Calculated properties

rev-vdW-DF2 gives trigonal Mo₃S₄Te₂ [P3m1, trigonal] a volume of 20.7 Å³/atom.